crystal	symmetry	method	remark	formation energy [eV/atom]
ScRhZn2Cd2	#44	AM05	-	-0.24
CdHg5S2Te4	#156	r2SCAN meta-GGA	-	-0.23
BaMgF4	Cmcm	MS-B86bl	doubtful: it includes the strain energy of another functional's geometry	-3.57
Rb2ZrCl2I4	C2/m	PET-OMat-S (machine-learned potential)	-	-1.60